GGA-PBE run on Mg4Zn3O7 (R-3m), R-3m order with 14% unlike pairs finished: total-energy difference E − E(ordered R3m) = 1.522 meV atom⁻¹
GGA-PBE run on S1 Se1 Zn2 (F-43m) finished: total-energy difference E − E(ordered R3m) = -0.008 meV atom⁻¹
PET-MAD-S 1.6 (machine-learned potential) run on Ga2 P1 Sb1 (P-4m2) finished: total-energy difference E − E(ordered R3m) = -9.669 meV atom⁻¹
GGA-PBE run on Al1 Ga1 P2 (F-43m) finished: total-energy difference E − E(ordered R3m) = 0.004 meV atom⁻¹
MACE-MPA-0 (machine-learned potential) run on Al1 Ga1 N2 (Ima2) finished: total-energy difference E − E(ordered R3m) = -0.480 meV atom⁻¹
optB88-vdW run on As1 In2 P1 (Ima2) finished: total-energy difference E − E(ordered R3m) = -0.612 meV atom⁻¹
PET-MAD-S 1.6 (machine-learned potential) run on Ga2AsSb (Ima2) finished: total-energy difference E − E(ordered R3m) = -2.066 meV atom⁻¹
r²SCAN run on Cd2 Se1 Te1 (F-43m) finished: total-energy difference E − E(ordered R3m) = 0.104 meV atom⁻¹
DFT-LDA run on Al2NP (Ima2) (remark: doubtful: it includes the strain energy of another functional's geometry) finished: total-energy difference E − E(ordered R3m) = -30.66 meV atom⁻¹
GGA-PBE run on Ga2PAs (F-43m) (remark: doubtful: it includes the strain energy of another functional's geometry) finished: total-energy difference E − E(ordered R3m) = -0.016 meV atom⁻¹
PET-MAD-S 1.6 (machine-learned potential) run on In2 N4 Sc1 Y1 (R-3m), R-3m ordering, 0% unlike pairs finished: total-energy difference E − E(ordered R3m) = 2.842 meV atom⁻¹
LAK run on Cs2CdSeSO6 (R-3m), R-3m order with 0% unlike pairs (remark: doubtful: it includes the strain energy of another functional's geometry) finished: total-energy difference E − E(ordered R3m) = 2.298 meV atom⁻¹